{"formula": "IrNi5", "sg": "Amm2", "case": "(010) surface, 3.8 Å film", "xc": "DFT (LDA)", "vacuum work function [eV]": 4.46}
{"formula": "BiGeTe3", "sg": "P2_1/m, monoclinic", "case": "sheet, layer count 1", "xc": "hybrid DFT (HSE06)", "vacuum work function [eV]": 5.10}
{"formula": "RhTi7(010) surface", "sg": "Immm, orthorhombic", "case": "film thickness 11.2 Å", "xc": "DFT (LDA)", "vacuum work function [eV]": 3.94}
{"formula": "Ag3Al5(110) surface", "sg": "P4/mmm, tetragonal", "case": "film thickness 4.0 Å", "xc": "DFT (r2SCAN)", "remark": "doubtful", "vacuum work function [eV]": 4.43}
{"formula": "Co4PtNi2", "sg": "R3m", "case": "(11-20) surface, 6.4 Å film", "xc": "EV93", "vacuum work function [eV]": 4.00}
{"formula": "Mo4Ta5(110) surface", "sg": "I4/mmm, tetragonal", "case": "film thickness 13.6 Å", "xc": "DFT (r2SCAN)", "vacuum work function [eV]": 4.76}
{"formula": "CoFeNi3(100) surface", "sg": "I4mm, tetragonal", "case": "film thickness 3.7 Å", "xc": "hybrid DFT (HSE06)", "vacuum work function [eV]": 4.14}
{"formula": "Ag5La4Pd2(100) surface", "sg": "P2/m, monoclinic", "case": "film thickness 14.8 Å", "xc": "r²SCAN+SOC", "vacuum work function [eV]": 3.50}
{"formula": "NbNi2", "sg": "Cmcm", "case": "(001) surface, 11.0 Å film", "xc": "DFT-PBEsol", "vacuum work function [eV]": 4.68}
{"formula": "Ge3SiTiW(100) surface", "sg": "C2, monoclinic", "case": "film thickness 10.5 Å", "xc": "DFT-PBEsol", "vacuum work function [eV]": 4.48}
{"formula": "AuCuPd6Sn4(10-10) surface", "sg": "P-3m1, trigonal", "case": "film thickness 3.9 Å", "xc": "DFT (r2SCAN)", "vacuum work function [eV]": 4.53}
{"formula": "TiSi2-type Ge2Ti(010) surface", "case": "film thickness 10.7 Å", "xc": "DFT (r2SCAN)", "vacuum work function [eV]": 4.68}